Sc4Ni2Ir in No. 166 by r2SCAN → intraband plasma frequency 3.44 eV, rms band velocity at the Fermi level 4.41 ×10⁵ m/s, λ × ρ_0 19.0 ×10⁻¹⁶ Ω m², ω_p,min 3.26 eV, maximum plasma energy ħω_p 3.53 eV, best-axis ρλ 18.1 ×10⁻¹⁶ Ω m²